| Crystal | Symmetry | Theory | Formation energy [eV/atom] |
|---|---|---|---|
| K₆O₅ | No. 12 | PBE | -1.03 |
| C₂Co₂Y | No. 194 | r²SCAN | -0.11 |